Q: What does r2SCAN give for a neutral missing Ta atom in AlW6Ta [#123] (supercell size: 32 atoms)?
A: The density of states N(E) averaged over approximately E_F ± 0.4 eV is 0.695 states/eV per atom.

Task: estimate the r2SCAN result for ZrRu2PbO6 [#146].
Answer: unit-cell edge length a 5.489 Å and unit-cell edge length c 14.05 Å

Q: What does HISS give for Cu-site Sc in wurtz-stannite Cu2MgSiS4 (1 out of 8)?
A: The total spin moment m_s of the cell is 2 μB and the largest local magnetic moment (spin contribution) is 0.759 μB.

Task: estimate the r2SCAN+SOC result for Ti-site Ce in tetragonal perovskite TiPbO3 (doped with 25% cerium) (remark: doubtful: it relaxed to a cell whose proportions differ from the given one's by over 8%).
Answer: calculated largest E_g near the Fermi energy 1.543 eV and calculated energy separation between the highest filled and lowest empty states 1.543 eV

Task: estimate the r2SCAN result for Mo3W4C7 [#187].
Answer: ΔE_f -0.23 eV per atom

Q: What does BEEF-vdW give for Ga3Zn6Sr2(10-10) [#189] (13.3 Å thick) (remark: doubtful: it includes the strain energy of another functional's geometry)?
A: The specific surface energy is 0.71 J/m2.

Q: What does PET-OMat-S (machine-learned potential) give for Co5V2Ta [#65]?
A: The volume is 12.0 Å3/atom.

Q: What does PBEsol give for a neutral missing C atom (next to 3 Nb and 3 Ta) in TiNb2Ta3C6 [#2] (supercell size: 24 atoms)?
A: The density of states N(E) averaged over approximately E_F ± 0.4 eV is 0.334 states/eV per atom.

Q: What does PBEsol give for NiCoFeMn(11-20) [#156] (7.3 Å thick) (remark: doubtful: the cells may differ in a second way, such as a distortion that only some of them made, so their differences needn't come from the stated change)?
A: The density of states N(E) averaged over approximately E_F ± 0.2 eV is 1.312 states/eV per atom, the spin polarization near the Fermi level is -21.87 % and the largest local magnetic moment (spin contribution) is 3.358 μB.

Q: What does LDA give for Ta-site Na in C15 Cr2Ta (1 out of 8)?
A: The density of states N(E) averaged over approximately E_F ± 0.4 eV is 0.830 states/eV per atom.

Q: What does OFR2 give for neutral interstitial Al in AlInLa [#157] (27-atom supercell, elemental reference states) (remark: doubtful: it includes the strain energy of another functional's geometry)?
A: The formation energy E_f is -1.13 eV.

Task: estimate the r2SCAN result for AlHf2Si2(100) [#71] (3.8 Å thick) (remark: doubtful: the cells may differ in a second way, such as a distortion that only some of them made, so their differences needn't come from the stated change).
Answer: density of states N(E) averaged over approximately E_F ± 0.2 eV 0.658 states/eV per atom

Q: What does r2SCAN give for Ti-site Te in cubic perovskite TiSrO3 (1 out of 7)?
A: The unit-cell edge length a is 3.962 Å, the average bond length at the dopant site (6 nearest neighbors) is 2.099 Å and the change in average atomic volume is 3.772 %.

Task: estimate the MACE-MPA-0 (machine-learned potential) result for CrCoP2 [#26].
Answer: lowest q = 0 optical phonon frequency ν_opt (minus sign if imaginary) 128.4 cm^-1

Q: What does PBEsol give for the (110) surface of Hf5Pd3 [P4/mmm] (4.6 Å film)?
A: The density of states N(E) averaged over approximately E_F ± 0.2 eV is 1.071 states/eV per atom.

Q: What does HSE06 give for Pb2AgCu3Te6 [#1]?
A: The calculated band gap E_g is 0.00 eV.